We ran PBEsol on Hg2Zn3S2Te3 (R3m) (+0.5% biaxial strain in the (10-10) plane) and found that its energy relative to the unstrained cell is 0.296 meV/atom and its mean in-plane stress, positive in tension is 0.379 GPa.
When Ti3MgN2 (P6_3/mmc) is calculated with LDA, the theoretical band gap is 0.00 eV.